First-principles data

At the PBEsol level, the As_S defect (site 2 of 2) in a sheet of Mo3S2Se4 (dopant: As, 16.7%) (remark: doubtful) shows a work function Φ of 5.30 eV. According to PBEsol, a rhombohedral Au2CuZn4(0001) slab [R-3m] (20.4 Å slab) (remark: doubtful) has a work function Φ of 4.30 eV. At the r2SCAN level, a tetragonal HfAgGe2(101) slab [P4/nmm] (7.1 Å slab) (remark: doubtful) shows a work function Φ of 4.79 eV. According to PBEsol, a tetragonal Y2Pd2In(100) slab [P4/mbm] (15.3 Å slab) has a work function Φ of 3.30 eV. At the HSE06 level, a tetragonal Nb6WPd(100) slab [I4/mmm] (4.6 Å slab) shows a work function Φ of 4.27 eV. According to r2SCAN, the (100) surface of Ta8Sn [I4/mmm] (9.8 Å film) has a work function Φ of 3.98 eV. At the HISS level, a slab cut parallel to the (010) plane of AlCu (thickness: approx. 8 Å, indexing: ordered cell, substitution: Ti for outermost Al) shows a work function Φ of 4.66 eV. At the N12 level, a tetragonal Sc2Cu2Sn(100) slab [P4/mbm] (10.6 Å slab) shows a work function Φ of 3.15 eV. According to HSE06, a trigonal La3P2S(11-20) slab [P-3m1] (6.3 Å slab) has a work function Φ of 2.76 eV. According to SOGGA, the (010) surface of YScGe2 [Pmc21] (11.1 Å film) has a work function Φ of 3.44 eV. At the HSE03 level, an orthorhombic Hf2Pd2Au(110) slab [Cmcm] (9.3 Å slab) shows a work function Φ of 3.72 eV. According to WC, a hexagonal HfPo(11-20) slab [P6_3/mmc] (3.7 Å slab) has a work function Φ of 3.56 eV. At the SG4 level, an orthorhombic ordered ZrIn0.5Al0.5(110) slab [Pmmm] (10.0 Å slab) shows a work function Φ of 4.08 eV. According to PBEsol, a monoclinic SrCa4Au2(001) slab [P2_1/m] (8.1 Å slab) has a work function Φ of 2.60 eV. According to HSE06, a slab cut parallel to the (010) plane of Ru3Ga2Al (~13 Å thick ({110} of the parent cubic lattice)) has a work function Φ of 4.70 eV. According to HSE06, the (100) surface of BaZn2AlSn [I4mm] (11.5 Å film) has a work function Φ of 3.51 eV.